Calculated properties

At the r²SCAN level, the (001) face of Sc4Te5 in C2/m shows a surface energy of 0.35 J/m2.
At the r2SCAN+rVV10 level, Na2In2GeSe6 in Cc shows a net magnetic moment of 0.00 μB/atom.